Ba5Sb4 (Cmce)
functional: HSE06
calculated band-gap energy: 0.81 eV

La3BiIn4O12 (Pm)
functional: PBEsol
calculated band-gap energy: 2.87 eV

HfSnGe2O8 (Cmmm)
functional: HISS+SOC
calculated band-gap energy: 4.84 eV

Zr2AgIn(110) surface (P4/mmm), thickness t = 4.4 Å
functional: HISS
calculated band-gap energy: 0.00 eV

HfFe2Ge(110) surface (Fm-3m), thickness t = 4.2 Å
functional: r²SCAN
calculated band-gap energy: 0.00 eV

InBPSb (P3m1)
functional: PBEsol+D3(BJ)
calculated band-gap energy: 0.15 eV

Ga2Al2P3As (P3m1), (11-20) surface, 5.8 Å film
functional: HISS+SOC
calculated band-gap energy: 2.05 eV

HfTa5Mo4 (P4/mmm)
functional: MS-PBEl
calculated band-gap energy: 0.00 eV

HgBiAs (P3m1), (11-20) surface, 6.1 Å film
functional: HISS+SOC
calculated band-gap energy: 0.81 eV

BaSi(010) surface (Pnma), thickness t = 10.2 Å
functional: vdW-DF-cx
calculated band-gap energy: 0.00 eV

NaO2Cl (C2/c), (100) surface, 8.7 Å film
functional: HSE06
calculated band-gap energy: 4.64 eV

ordered Ga0.5Al0.375In0.125As0.75Sb0.25 (Cm)
functional: N12
calculated band-gap energy: 0.21 eV

RhAl8 (I4/mmm)
functional: HSEsol
calculated band-gap energy: 0.00 eV

CuHg2GaS4 (I-42m)
functional: HSE06
calculated band-gap energy: 1.05 eV

Ta2WMo6, (100) surface slab, thickness t ≈ 12 Å (ordered-cell indices), Ti substitution at the outermost Mo sites
functional: PBEsol
calculated band-gap energy: 0.00 eV

CaLa2Zn(001) surface (Immm), thickness t = 18.4 Å
functional: N12
calculated band-gap energy: 0.00 eV

Sr3In4Ge2 (C2/m), (110) surface, 17.2 Å film
functional: PBEsol
calculated band-gap energy: 0.00 eV

FePt2(001) surface (I4/mmm), thickness t = 11.3 Å
functional: PBEsol
calculated band-gap energy: 0.00 eV

LiNbRhIn (F-43m)
functional: DD-PBE0
calculated band-gap energy: 0.71 eV

MnPt2O6 (P-31m)
functional: LDA+U
calculated band-gap energy: 0.87 eV

Ca3InN3(001) surface (Cmcm), thickness t = 12.5 Å
functional: r²SCAN+rVV10
calculated band-gap energy: 0.56 eV

NbW3Te8, 2D sheet
functional: PBEsol
calculated band-gap energy: 0.00 eV

PbSnS2 (C2/m), (010) surface, 16.4 Å film
functional: HSE06
remark: doubtful: the cells may differ in a second way, such as a distortion that only some of them made, so their differences needn't come from the stated change
calculated band-gap energy: 1.29 eV
experiment: bulk PbSnS2 (Pnma): optical gap 1.05 eV

Zn2Sn2NAs3 (P1)
functional: HSE06
calculated band-gap energy: 0.29 eV

MgLaPt2Al2 (P-3m1), (11-20) surface, 8.8 Å film
functional: PBEsol
calculated band-gap energy: 0.00 eV

NaMoF6 (Fm-3m)
functional: r²SCAN
calculated band-gap energy: 0.00 eV

CaZnAl (Imm2), (100) surface, 9.0 Å film
functional: EV93
calculated band-gap energy: 0.00 eV

Sc4SbTe3 (I4/mmm), (100) surface, 5.8 Å film
functional: r²SCAN
calculated band-gap energy: 0.00 eV

SmOBr (P4/nmm), (100) surface, 3.9 Å film
functional: r²SCAN
calculated band-gap energy: 0.87 eV

ZrTeHI (R3m), 2D sheet, layer count 4
functional: HSE06+D3(BJ)
calculated band-gap energy: 0.00 eV

UNi2P2(100) surface (I4/mmm), thickness t = 5.6 Å
functional: PBEsol
remark: doubtful
calculated band-gap energy: 0.00 eV

Pb8Te, (001) film, about 10 Å thick, with Sr for the outermost Pb
functional: HSE06
calculated band-gap energy: 0.00 eV